DFT results

When a (001) slab of tetragonal NiAu intermetallic (P4/nmm, tetragonal) (d_slab = 20.8 Å) is calculated with LDA, the total magnetic moment per atom is 0.21 μ_B/atom.
When a (001)-oriented monoclinic CaFeGe2O6 surface (C2/c, monoclinic) (d_slab = 10.4 Å) is calculated with BLYP, the total magnetic moment per atom is 0.40 μ_B/atom.
We ran PBEsol on a (010)-oriented monoclinic manganese silver aluminum sulfide Mn2Ag2AlS6 surface (C2/m, monoclinic) (d_slab = 5.1 Å) and found that its total magnetic moment per atom is 0.60 μ_B/atom.
We ran optB88-vdW on a slab model of the (110) surface of ScAu intermetallic (about 14 Å thick, with manganese in place of the outermost scandium) and found that its total magnetic moment per atom is 0.71 μ_B/atom.
When a (11-20) slab of rhombohedral Fe6Co intermetallic (R-3, rhombohedral) (d_slab = 5.2 Å) is calculated with LDA, the total magnetic moment per atom is 2.50 μ_B/atom.
When a sheet of V2Pt3S3Se7 (Cm) (1 layer) is calculated with HSE06+D3(BJ), the total magnetic moment per atom is 0.13 μ_B/atom.
We ran HSE06 on orthorhombic Fe3CoNi12 intermetallic (Amm2, orthorhombic) (remark: doubtful: the run may have ended in a false, metastable or unconverged electronic or spin state) and found that its total magnetic moment per atom is 1.32 μ_B/atom.
When the (100) surface of YScCr2O8 (I-4m2) (3.5 Å film) is calculated with r2SCAN, the total magnetic moment per atom is 0.17 μ_B/atom.